Simulation summary

tetragonal MgAs₄ [No. 92], oxygen at the arsenic position (O_As), crystallographic site 8b, atomic coordinates (0.02, 0.9, 0.13) by DFT-HSE06 => transition level above valence band (+1/0) 0.38 eV, transition level below conduction band (+1/0) 1.09 eV, transition level above valence band (0/-1) 0.75 eV, transition level below conduction band (0/-1) 0.72 eV
triclinic Ca₂Se₃O₈ [No. 2], interstitial lithium (Liᵢ) by r2SCAN with HSE06 band edges (remark: further charges may be stable) => transition level above valence band (+1/0) 2.80 eV, transition level below conduction band (+1/0) 2.12 eV
trigonal CaSr₂O₃ [No. 164], europium at the calcium position (Eu_Ca) by DFT-HSE06 => transition level above valence band (+1/0) 3.36 eV, transition level below conduction band (+1/0) 1.51 eV
monoclinic calcium metavanadate [No. 12], lanthanum at the calcium position (La_Ca) by DFT-HSE06 => transition level above valence band (+1/0) 3.66 eV, transition level below conduction band (+1/0) 0.84 eV
monoclinic ZnCdTe₂ [No. 8], tellurium on the cadmium site (Te_Cd), Wyckoff position 2a (0, 0, 0) by DFT-HSE06 (remark: further charges may be stable) => transition level above valence band (+2/+1) 0.12 eV, transition level below conduction band (+2/+1) 1.72 eV, transition level above valence band (+1/0) 0.33 eV, transition level below conduction band (+1/0) 1.51 eV, transition level above valence band (0/-2) 1.36 eV, transition level below conduction band (0/-2) 0.47 eV
monoclinic hafnium zirconate [No. 7], pair made of silicon at the hafnium position and aluminum at the hafnium position (Si_Hf–Al_Hf), chemically ordered alloy by DFT-HSE06 (remark: the host may rearrange around Al_Hf–Si_Hf(+1)) => transition level above valence band (+1/0) 0.76 eV, transition level below conduction band (+1/0) 4.83 eV
triclinic Al₄Ba₃O₉ [No. 2], native oxygen interstitial (Oᵢ) by DD-RSH-CAM (remark: further charges may be stable) => transition level above valence band (0/-2) 4.21 eV, transition level below conduction band (0/-2) 3.26 eV
thoreaulite (Ta₂SnO₆), indium at the tin position (In_Sn) by r2SCAN with HSE06 band edges => transition level above valence band (+1/0) 0.92 eV, transition level below conduction band (+1/0) 2.11 eV, transition level above valence band (0/-1) 1.40 eV, transition level below conduction band (0/-1) 1.64 eV
chalcopyrite silver aluminium diselenide, silicon at the aluminum position (Si_Al) by r2SCAN with HSE06 band edges => transition level above valence band (+1/-1) 2.10 eV, transition level below conduction band (+1/-1) 0.21 eV
LiNbO3-type ZnGeO3 [R3c], Sb on Ge's site by DD-RSH-CAM => transition level above valence band (+1/0) 4.95 eV, transition level below conduction band (+1/0) 0.01 eV
sillenite bismuth silicon oxide, bismuth vacancy defect (v_Bi) by DFT-HSE06 => transition level above valence band (+2/+1) 0.57 eV, transition level below conduction band (+2/+1) 3.04 eV, transition level above valence band (+1/-3) 1.26 eV, transition level below conduction band (+1/-3) 2.35 eV
monoclinic bismuth scandium oxide, bismuth on the scandium site (Bi_Sc), direct coordinates 0.25 0.25 0, Wyckoff symbol 4c by DFT-HSE06 (remark: further charges may be stable) => transition level above valence band (+2/0) 1.79 eV, transition level below conduction band (+2/0) 2.10 eV
monoclinic ZnGeAsP [No. 9], interstitial hydrogen (Hᵢ) by r2SCAN with HSE06 band edges => transition level above valence band (+1/-1) 0.95 eV, transition level below conduction band (+1/-1) 0.66 eV
orthorhombic InMg₂PN₄ [No. 31], zinc at the indium position (Zn_In) by r2SCAN with HSE06 band edges (remark: further charges may be stable) => transition level above valence band (0/-1) 0.77 eV, transition level below conduction band (0/-1) 2.45 eV
rhombohedral gallium germanium telluride [No. 166], germanium vacancy defect (v_Ge) by r2SCAN+rVV10 with HSE06 band edges => transition level above valence band (0/-1) 0.03 eV, transition level below conduction band (0/-1) 0.87 eV, transition level above valence band (-1/-2) 0.10 eV, transition level below conduction band (-1/-2) 0.80 eV
orthorhombic Al₂Ga₂As₂O₉ [No. 55], selenium at the arsenic position (Se_As) by DD-RSH-CAM => transition level above valence band (+1/-1) 3.99 eV, transition level below conduction band (+1/-1) 2.33 eV, transition level above valence band (-1/-3) 4.63 eV, transition level below conduction band (-1/-3) 1.69 eV
brookite TiO2 [Pbca], interstitial Ti by r2SCAN with HSE06 band edges (remark: further charges may be stable) => transition level above valence band (+4/+3) 3.19 eV, transition level below conduction band (+4/+3) 0.68 eV, transition level above valence band (+3/+2) 3.29 eV, transition level below conduction band (+3/+2) 0.58 eV
monoclinic Bi₆HfO₁₆P₂ [No. 5], chlorine at the oxygen position (Cl_O), direct coordinates 0.14 0.46 0.41, Wyckoff symbol 4c by r2SCAN with HSE06 band edges => transition level above valence band (+1/-1) 3.39 eV, transition level below conduction band (+1/-1) 0.72 eV
Hf2N2Se [P63/mmc], C on N's site by DFT-HSE06 => transition level above valence band (0/-1) 0.18 eV, transition level below conduction band (0/-1) 1.29 eV
CdGaPS [R3m], Si on Ga's site by DD-RSH-CAM => transition level above valence band (+1/0) 2.36 eV, transition level below conduction band (+1/0) 0.02 eV
orthorhombic-I ZrO2 [Pbca], O vacancy, site 8c at 0.13 0.71 0.37 by DFT-HSE06 (remark: further charges may be stable) => transition level above valence band (+2/+1) 3.76 eV, transition level below conduction band (+2/+1) 1.62 eV, transition level above valence band (+1/0) 4.20 eV, transition level below conduction band (+1/0) 1.18 eV
orthorhombic beryllium silicon nitride, phosphorus at the silicon position (P_Si) by DFT-HSE06 => transition level above valence band (+1/-1) 5.31 eV, transition level below conduction band (+1/-1) 1.19 eV, transition level above valence band (-1/-3) 6.19 eV, transition level below conduction band (-1/-3) 0.31 eV
diamond cubic elemental silicon, pair made of an antimony substitutional and a gold substitutional (Sb_Si–Au_Si) by DFT-r2SCAN (remark: at or just beyond a band edge in HSE06) => transition level above valence band (-1/-2) 0.97 eV
monoclinic ScBiS₃ [No. 11], native bismuth interstitial (Biᵢ) by DFT-HSE06 (remark: further charges may be stable) => transition level above valence band (+3/+2) 1.68 eV, transition level below conduction band (+3/+2) 0.13 eV, transition level above valence band (+2/+1) 1.76 eV, transition level below conduction band (+2/+1) 0.06 eV, transition level above valence band (+1/0) 1.80 eV, transition level below conduction band (+1/0) 0.01 eV